Simulation summary

compound & theory & remark & thermochemical reaction threshold ΔE(0 K) [eV] \\
\hline
gas-phase dissociative ionization e⁻ + SiH2(PMe3) → SiH2 + PMe3⁺ + 2 e⁻ & r2SCAN-D4//ωB97X-D3(BJ) & not checked against measurements & 9.44 \\
gas-phase dissociative electron attachment e⁻ + SiMe2F(NHSiMe3) → SiMe2(NHSiMe3)⁻ + F & ωB97M-V//ωB97X-D3(BJ) & not checked against measurements & 5.92 \\
gas-phase dissociative ionization e⁻ + GaH(NEtMe) → Ga(NEtMe)⁺ + H + 2 e⁻ & PBE0-D3(BJ)//ωB97X-D3(BJ) & not checked against measurements & 8.50 \\
dissociative electron capture by gaseous SiH₂(OH) to give SiH(OH) + H⁻ & PBE0-D3(BJ)//ωB97X-D3(BJ) & not checked against measurements & 1.86 \\